When monoclinic ordered Mg0.875Zn0.125O [P2/m] is calculated with r²SCAN, the calculated widest gap near the Fermi level is 4.676 eV and the calculated gap between filled and empty levels is 4.676 eV.
We ran DFT-LDA on trigonal MoRu2Ir2Al4 [P3m1] and found that its density of states within about 0.4 eV of the Fermi level is 0.736 states/eV per atom.
We ran GGA-PBE on Fe substituting for Ta in a sheet of TaWSe4 (1 in 6) (remark: doubtful) and found that its density of states within about 0.4 eV of the Fermi level is 0.323 states/eV per atom.
We ran GGA-PBEsol on rhombohedral CoMnN2 (11-20) [R3m] (6.0 Å thick film) (remark: doubtful) and found that its calculated band gap is 0.0 eV.
When monoclinic lanthanum lutetium oxide (LaLuO3) [P21/m] is calculated with GGA-PBE, the volume is 15 Å³ per atom.
When the (100) surface of HfZrN [Cmmm] (15.0 Å film) is calculated with r²SCAN, the calculated band gap is 0.0 eV.
When monoclinic Ni3Ga2Sb2 [C2/m] is calculated with GGA-PBE, the volume is 17 Å³ per atom.
We ran GGA-PBE on sphalerite zinc telluride (110) (15.0 Å thick film) and found that its electron affinity is 3.4 eV. In experiments on ZnTe (F-43m), the electron affinity is 3.5 eV (approximate value).
When monoclinic In2AlGaP4 (010) [Cm] (6.1 Å thick film) is calculated with r²SCAN, the ionization potential is 5.6 eV.
We ran GGA-PBEsol on monoclinic WGeSi (010) [Cm] (6.9 Å thick film) and found that its density of states within about 0.2 eV of the Fermi level is 0.672 states/eV per atom.
We ran DFT-LDA on hexagonal NbSiC2 [P63mc] and found that its density of states within about 0.2 eV of the Fermi level is 0.429 states/eV per atom, its shear modulus (Hill average) is 83.14 GPa, its Young's modulus (Hill average) is 220.1 GPa, its elastic constant C11 is 371.2 GPa, its elastic constant C12 is 121.2 GPa and its elastic constant C13 is 119.3 GPa.
When a Br_Te center (6-fold site) in rhombohedral GeBi2Te4 [R-3m] (substituted fraction x = 1/16) is calculated with rev-vdW-DF2, the substitution energy is -0.3 eV.
When BiSb5Se3Te6 [Cm] is calculated with r2SCAN+rVV10, the lattice constant a is 21.93 Å, the lattice constant b is 4.216 Å, the lattice constant c is 11.27 Å, the density is 6.431 g/cm³, the mean distance to the nearest neighbour is 2.985 Å and the β of the conventional cell is 115.6 °.
We ran MACE-MPA-0 (machine-learned potential) on rhombohedral ScBiAl2O6 [R3] and found that its bulk modulus is 148 GPa.
When monoclinic In2AlGaAs3Sb [Pm] is calculated with GGA-PBEsol, the energy of formation is -0.2 eV per atom.
When tetragonal ordered Ga0.5Al0.5N (110) [P4/mmm] (8.3 Å thick film) is calculated with GGA-PBE (remark: doubtful: it includes the strain energy of another functional's geometry), the surface energy is 0.9 J/m².